Simulation summary

formula  symmetry  case  theory  remark  result
orthorhombic ordered PtGe0.5Si0.5  Pmn2_1  -  r2SCAN meta-GGA  doubtful: it includes the strain energy of another functional's geometry  formation energy -0.58 eV/atom
Nb3VC2  P3m1  +4.5% shear strain between [1-100] and [11-20]  DFT (PBEsol)  -  energy relative to the unstrained cell 11.35 meV/atom; shear stress 6.158 GPa